Compound	System	Method	Remark	Result
zero-bias junction of FE Hf0.5Zr0.5O2(001) (Pca2_1) with N-terminated WN(0001) on both sides	8 cation planes thick, ordered alloy, NiAs-type WN strained to fit the film, abrupt single-domain model, polarization counted from cubic fluorite	PBEsol on r2SCAN+rVV10 geometries	not checked against measurements; the electrode is strained by up to 7.2%; the relaxation didn't fully converge; an electrode reconstructed	out-of-plane electric field E_z inside the film (negative if antiparallel to P) 10.4 MV/cm
Si₂Ge≡Ge• centre near the SiO2/relaxed Si0.5Ge0.5(001) interface	1.4 Å into the Si0.5Ge0.5 from interface 1, total charge 0, reaction: Ge-Cl + H2O → Ge-OH + HCl	r2SCAN	one path at one site in one model; an end point may not be fully relaxed; more than one step, with one saddle converged; not checked against measurements	forward energy barrier 0.85 eV